Calculations on the reaction Cl* + GeH4 → H* + GeH3Cl on silicon (100) surface, 2×1 dimer reconstruction, with one chlorine atom on each dimer atom (1.18 nm² supercell) with ωB97M-V//r2SCAN+rVV10 with a CCSD(T) cluster correction (remark: not checked against measurements) yield a reaction energy (from the separated reactants to the adsorbed products) of 0.12 eV and a reaction energy (from the separated reactants to the separated products) of 0.24 eV.
With optB88-vdW//rev-vdW-DF2, we obtain for the reaction MoH2Cp2* + O* → MoH2(cyclo[CCHCHCHCH])(Cp)* + OH* on Mo(111) (remark: this method puts whole depositions too far uphill) a reaction energy (each species adsorbed separately) of -1.25 eV.
With rev-vdW-DF2, we obtain for CCN* → C2* + N* on Rh(111) (remark: not checked against measurements) a reaction energy (each species adsorbed separately) of 0.17 eV.
Calculations on the reaction Al(CH3CH(CH2)CH3)F2* → AlF2* + CH3CH(CH2)CH3* on Al-terminated RuAl(100) with rev-vdW-DF2 (remark: this method puts whole depositions too far uphill) yield a reaction energy (each species adsorbed separately) of 0.78 eV.